Crystal, Space group, Case, Theory, Result, experimental value
Fe₂O₃, No. 24, -, r²SCAN+U, net magnetization 0.50 Bohr magnetons per atom, "Fe2O3 (γ, Fd-3m): saturation moment per atom = 0.48 μB (per Fe8/3O4 formula unit)"
CoO₃Tc, No. 70, -, r²SCAN+U, formation energy from the elements -1.49 eV atom⁻¹, -
Mn₂NiO₆, No. 162, -, r²SCAN+U, net magnetization 0.67 Bohr magnetons per atom, -
trirutile O₆V₂W, -, "double counting: following, kelvin: 600", "PBEsol+DMFT at 600 K, paramagnetic", PM-phase electronic gap within DMFT 0.8 eV; largest dynamically screened local magnetic moment along a single axis in the paramagnetic phase (DMFT) 1.9 μ_B; highest DMFT-calculated instantaneous local moment along the quantization axis 2.16 μ_B, -